First-principles data

Formula; System; Method; Remark; Result
fluorine-terminated rutile SnO2(110), terminal F 4.7 nm⁻², bridging F 4.7 nm⁻²; etch step *SnF2 + HCl(g) → *SnF2-Cl + H (on 1 O) (HCl splitting its H-Cl bond), at a site with one Sn that starts bonded to O at 2.02, O at 2.02, O at 2.03, O at 2.03, F at 2.08 and F at 2.08 Å, 1.29 nm² cell; r2SCAN+rVV10; "may be too low, as electrons may enter the slab's coarsely sampled conduction band; sensitive to the slab's thickness"; "ZPE correction to Ea (adsorbed state → TS) -0.01 eV; ZPE(adsorbed reactant state) − ZPE(separated reactants) 0.03 eV"
(101) surface of α-cristobalite SiO2 with 4.9 Q³ silanols per nm²; "reaction Si-O-H* + SiH3(NiPr2) → Si-O-SiH3* + HNiPr2 (next cycle's ligand exchange; following O-H* + SiCl4 → O-SiCl3* + HCl and then O-SiCl3* + H2O → O-SiCl2(OH)* + HCl and then O-SiCl2(OH)* + H2O → O-SiCl(OH)2* + HCl and then O-SiCl(OH)2* + H2O → O-Si(OH)3* + HCl; the grafted Si is bonded to one O of the surface), 1.63 nm² cell"; r2SCAN+rVV10; the saddle covers only part of the step; "ΔZPE (adsorbed reactants → transition state) 0.07 eV; ZPE contribution to the barrier height measured from the separated reactants 0.06 eV"
Si(100)-(2×1):I with one I per dimer atom; etch step (*Si)2(*SiI)SiI + NH3(g) → (*Si)2(*SiI)Si(NH2) + HI(g) (NH3 replacing I), 1.18 nm² cell; r2SCAN+rVV10; includes the strain of a crowded layer; "ZPE correction to Ea (adsorbed state → TS) 0.10 eV; zero-point vibrational energy (ZPVE) contribution to the transition state energy relative to isolated reactants 0.12 eV; ZPE(adsorbed reactant state) − ZPE(separated reactants) 0.02 eV; ΔZPE of reaction (isolated reactants to isolated products) -0.11 eV"
otherwise clean AlSb(110); "reaction AsH3(g) + CH3* → AsH2* + CH4(g) (exchange with a surface group; the molecule's H atom bonds to the surface group's C atom, and the rest of the molecule stays on the surface) at a surface Al atom, a neighbouring Sb bears H, 1.61 nm² cell"; r2SCAN+rVV10; -; "zero-point vibrational energy (ZPVE) correction to the barrier height, measured from the adsorbed state -0.06 eV; zero-point vibrational energy (ZPVE) correction to the TS energy, relative to the separated reactants 0.00 eV; change in the pre-reaction adsorption energy on including ZPE 0.06 eV; ΔZPE of reaction (separated reactants → separated products) 0.08 eV"
monoclinic ZrO2(-111) with a hydroxylated surface: terminal OH 2.3 nm⁻², bridging OH 2.3 nm⁻², H2O 2.3 nm⁻²; reaction O-H* + Ta(NMe2)5 → O-Ta(NMe2)4* + HNMe2 (first ligand exchange), 1.33 nm² cell; r2SCAN+rVV10; -; "zero-point vibrational energy (ZPVE) correction to the barrier height, measured from the adsorbed state -0.05 eV; zero-point vibrational energy (ZPVE) correction to the TS energy, relative to the separated reactants -0.07 eV; change in the pre-reaction adsorption energy on including ZPE -0.01 eV; ΔZPE of reaction (separated reactants → separated products) 0.02 eV"
MoS2 monolayer in which one upper S atom in 16 is vacant; etch step CH3F(g) → CH3 (near the surface, with no covalent bond to it) + F (on 2 Mo) (CH3F breaking its C-F bond), 1.40 nm² cell; r2SCAN+rVV10; -; "ZPE correction to Ea (adsorbed state → TS) -0.09 eV; zero-point vibrational energy (ZPVE) contribution to the transition state energy relative to isolated reactants -0.07 eV; ZPE(adsorbed reactant state) − ZPE(separated reactants) 0.01 eV; change in zero-point energy from the separated reactants to the product -0.14 eV"
H-terminated 4H-SiC(0001) (one H per surface Si atom); etch step (*C)3Si• + CH3Cl(g) → (*C)3SiCl + CH3(g) (the dangling bond taking Cl from CH3Cl), 0.98 nm² cell; r2SCAN+rVV10; on the hexagonally stacked one of this polytype's two terraces; "ZPE correction to Ea (adsorbed state → TS) -0.04 eV; zero-point vibrational energy (ZPVE) contribution to the transition state energy relative to isolated reactants -0.03 eV; ZPE(adsorbed reactant state) − ZPE(separated reactants) 0.01 eV; ΔZPE of reaction (isolated reactants to isolated products) -0.16 eV"
bare wurtzite ZnO(10-10); "reaction Si2Cl6 → SiCl3* + SiCl3* (dissociative adsorption; SiCl3 = trichlorosilyl), 1.34 nm² cell"; r2SCAN+rVV10; -; "zero-point vibrational energy (ZPVE) correction to the barrier height, measured from the adsorbed state -0.01 eV; zero-point vibrational energy (ZPVE) correction to the TS energy, relative to the separated reactants 0.00 eV; change in the pre-reaction adsorption energy on including ZPE 0.01 eV; zero-point vibrational energy (ZPVE) correction to the reaction energy of the product relative to the separated reactants 0.02 eV"
amorphous Si3N4 with 4.3 F and 4.3 NH per nm²; "etch step (*N)SiF3 + CHF3(g) → *N(CHF2) + SiF4(g) (CHF3 breaking the last Si-N back bond; once the site has reacted with 2 HF), at the Si that starts bonded to F at 1.57, F at 1.58, F at 1.58 and N at 1.67 Å, whose 1.67 Å bond breaks, 1.16 nm² cell"; r2SCAN+rVV10; "one patch of a glass that a learned potential made; one site of one small amorphous model; the surface is metastable, as it has a lower form"; "ZPE correction to Ea (adsorbed state → TS) -0.08 eV; zero-point vibrational energy (ZPVE) contribution to the transition state energy relative to isolated reactants -0.06 eV; ZPE(adsorbed reactant state) − ZPE(separated reactants) 0.02 eV"
clean Si0.5Ge0.5(100) p(2×2) with asymmetric dimers; "etch step (*Ge)2(*SiCl)GeCl → the surface without it + GeCl2(g) (GeCl2 leaving, with its neighbour's Cl; once the site has reacted with 1 Cl2), 1.22 nm² cell"; r2SCAN+rVV10; "one random arrangement of the alloy; the saddle covers only part of the step; the saddle may be that of another motion"; zero-point energy change from initial to transition state -0.06 eV
fivefold site on the (01-12) surface of GaF3; ligand transfer F* + SiCl(CH3)3 → Cl* + SiF(CH3)3, which hands Cl to a top Ga atom (originally bonded to 5 F), 2.01 nm² cell; r2SCAN+rVV10; -; "ΔZPE of activation from the adsorbed state -0.02 eV; ZPE correction to ETS (referenced to separated reactants) -0.01 eV; ZPE contribution to the adsorption energy of the unreacted adsorbed state 0 eV"
otherwise clean Ge(001)-2×1; reaction F* + H* → HF(g) (recombinative desorption) at neighbouring atoms of two dimers in one row (Ge-F and Ge-H), 2.56 nm² cell; r2SCAN+rVV10; -; "zero-point energy difference between transition state and initial state -0.09 eV; ZPE contribution to the reaction energy, taken to the separated products -0.01 eV"
amorphous Si2N2O with 1.7 NH2, 3.4 OH and 3.4 NH per nm²; etch step (*N)(*O)2SiF + HF(g) → (*N)(*O)SiF2 + *OH (HF breaking the Si-O back bond, with a neighbouring group of the surface as the proton's relay), at the Si that starts bonded to F at 1.59, O at 1.62, O at 1.62 and N at 1.70 Å, whose 1.62 Å bond breaks, 1.18 nm² cell; r2SCAN+rVV10; "one patch of a glass that a learned potential made; one site of one small amorphous model; the saddle may be that of another motion; the surface is metastable, as it has a lower form"; "ZPE correction to Ea (adsorbed state → TS) 0.03 eV; zero-point vibrational energy (ZPVE) contribution to the transition state energy relative to isolated reactants 0.09 eV"
bare alpha-MoO3(010); ligand transfer O* + POCl3 → O-POCl2* + Cl*, which hands Cl to a top Mo atom (originally bonded to 6 O), 1.29 nm² cell; r2SCAN+rVV10; the slab may be too thin; "ΔZPE of activation from the adsorbed state -0.02 eV; ZPE correction to ETS (referenced to separated reactants) 0.01 eV; ZPE contribution to the adsorption energy of the unreacted adsorbed state 0.02 eV; zero-point vibrational energy correction to the reaction energy, separated reactants to product 0.03 eV"
I-covered Ru(0001) (1.0 I atoms per nm² on the terrace); etch step *RuI + *I → RuI2(g) (the Ru is an adatom, and takes I from the terrace), 1.01 nm² cell; r2SCAN+rVV10; the initial surface has a lower form; ΔZPE‡ -0.01 eV
bare Cu2O(111); reaction WF6 → WF5* + F* (dissociative adsorption), 1.24 nm² cell; r2SCAN+rVV10; other bonds change too; "ΔZPE (adsorbed reactants → transition state) -0.02 eV; ZPE contribution to the barrier height measured from the separated reactants -0.01 eV; zero-point energy correction to ΔE_rxn (separated reactants → product) -0.03 eV"
bare Cu(111); "reaction SiH3* → SiH2* + H* (further dissociation; following SiH4 → SiH3* + H*; the grafted Si is bonded to three Cu of the surface), 0.88 nm² cell"; r2SCAN+rVV10; -; "zero-point energy difference between transition state and initial state -0.08 eV; ΔE_ZPE of the reaction -0.04 eV"
(100) crystal plane of beta-phase ZrF4, as a surface; ligand transfer F* + In(CH3)3 → CH3* + InF(CH3)2, which hands CH3 to a top Zr atom (originally bonded to 6 F), 1.54 nm² cell; r2SCAN+rVV10; -; "ΔZPE of activation from the adsorbed state 0.00 eV; ZPE correction to ETS (referenced to separated reactants) 0.09 eV; ZPE contribution to the adsorption energy of the unreacted adsorbed state 0.09 eV; ΔZPE of reaction (separated reactants → separated products) -0.02 eV"
clean AlN(10-10); "reaction B(C2H5)3(g) → B(C2H5)2* + C2H5* (dissociative adsorption; B(C2H5)2 goes to the N atom and C2H5 to the Al atom) at two bonded surface atoms (bare Al and bare N), 1.23 nm² cell"; r2SCAN+rVV10; -; "ΔZPE (adsorbed reactants → transition state) -0.02 eV; ZPE contribution to the barrier height measured from the separated reactants -0.01 eV; vibrational zero-point contribution to the adsorption energy ΔE_ads in the pre-reaction complex 0.01 eV; zero-point energy correction to ΔE_rxn (separated reactants → product) -0.01 eV"
chlorinated α-Al2O3(0001) with terminal Cl at 5.1 nm⁻² and bridging OH at 5.1 nm⁻²; reaction O-H* + Hf(NEtMe)4 → O-Hf(NEtMe)3* + HNEtMe (first ligand exchange), 1.37 nm² cell; r2SCAN+rVV10; other bonds change too; "zero-point correction to the reaction barrier measured from an intermediate state -0.03 eV; zero-point vibrational energy (ZPVE) correction to the TS energy, relative to the separated reactants -0.04 eV; ΔZPE of reaction (separated reactants → separated products) 0.03 eV"
hydroxyl-covered (0001) face of hexagonal La2O3 with an areal density of 10.0 OH nm⁻²; "reaction O-ZrCl3* + H2O → O-ZrCl2(OH)* + HCl (co-reactant's ligand exchange; following O-H* + ZrCl4 → O-ZrCl3* + HCl; the grafted Zr is bonded to one O and two OH of the surface), 1.20 nm² cell"; r2SCAN+rVV10; -; "zero-point vibrational energy (ZPVE) correction to the barrier height, measured from the adsorbed state -0.15 eV; zero-point vibrational energy (ZPVE) correction to the TS energy, relative to the separated reactants -0.05 eV; change in the pre-reaction adsorption energy on including ZPE 0.10 eV; ΔZPE of reaction (separated reactants → separated products) -0.08 eV"
clean InP(110) slab; "reaction AsH3(g) → AsH2* + H* (dissociative adsorption; AsH2 goes to the In atom and H to the P atom) at two top atoms that face each other across a trough (bare In and bare P), 1.47 nm² cell"; r2SCAN+rVV10; -; "ΔZPE (adsorbed reactants → transition state) -0.10 eV; ZPE contribution to the barrier height measured from the separated reactants -0.05 eV; vibrational zero-point contribution to the adsorption energy ΔE_ads in the pre-reaction complex 0.05 eV; zero-point energy correction to ΔE_rxn (separated reactants → product) 0.04 eV"
Co(0001) clean surface; "reaction SiH3* → SiH2* + H* (further dissociation; following SiH4 → SiH3* + H*; the grafted Si is bonded to three Co of the surface), 0.84 nm² cell"; r2SCAN+rVV10; -; "zero-point energy difference between transition state and initial state -0.07 eV; ΔE_ZPE of the reaction -0.02 eV"
hydroxylated monoclinic HfO2(-111) surface bearing 2.3 terminal OH and 2.3 bridging OH per nm²; reaction O-H* + Si2H6 → O-SiH3* + SiH4 (first ligand exchange), 1.31 nm² cell; r2SCAN+rVV10; -; "ΔZPE (adsorbed reactants → transition state) 0.00 eV; ZPE contribution to the barrier height measured from the separated reactants 0.06 eV; vibrational zero-point contribution to the adsorption energy ΔE_ads in the pre-reaction complex 0.06 eV; ΔZPE (separated reactants → separated products) -0.03 eV"
bare amorphous InGaZnO4; reaction ZrCl4 → ZrCl3* + Cl* (dissociative adsorption), 1.16 nm² cell; r2SCAN+rVV10; one patch of a glass that a learned potential made; "ΔZPE (adsorbed reactants → transition state) 0.00 eV; ZPE contribution to the barrier height measured from the separated reactants 0.04 eV; vibrational zero-point contribution to the adsorption energy ΔE_ads in the pre-reaction complex 0.04 eV; zero-point energy correction to ΔE_rxn (separated reactants → product) 0.04 eV"
GaAs(111)B-2×2 free of foreign adsorbates; reaction Sb(CH3)3(g) → Sb(CH3)2* + CH3* (dissociative adsorption) at two atoms of one trimer (bare As and bare As), 1.66 nm² cell; r2SCAN+rVV10; -; "zero-point vibrational energy (ZPVE) correction to the barrier height, measured from the adsorbed state -0.08 eV; zero-point vibrational energy (ZPVE) correction to the TS energy, relative to the separated reactants -0.06 eV; change in the pre-reaction adsorption energy on including ZPE 0.03 eV"
Ag(111) clean surface; reaction N2H4 → NHNH2* + H* (dissociative adsorption), 1.15 nm² cell; r2SCAN+rVV10; -; "zero-point vibrational energy (ZPVE) correction to the barrier height, measured from the adsorbed state -0.28 eV; zero-point vibrational energy (ZPVE) correction to the TS energy, relative to the separated reactants -0.24 eV; change in the pre-reaction adsorption energy on including ZPE 0.05 eV; zero-point vibrational energy (ZPVE) correction to the reaction energy of the product relative to the separated reactants -0.18 eV"
bare Al(111); reaction AlHMe2 → AlMe2* + H* (dissociative adsorption), 1.10 nm² cell; r2SCAN+rVV10; -; "zero-point vibrational energy (ZPVE) correction to the barrier height, measured from the adsorbed state -0.11 eV; zero-point vibrational energy (ZPVE) correction to the TS energy, relative to the separated reactants -0.05 eV; change in the pre-reaction adsorption energy on including ZPE 0.06 eV; zero-point vibrational energy (ZPVE) correction to the reaction energy of the product relative to the separated reactants -0.02 eV"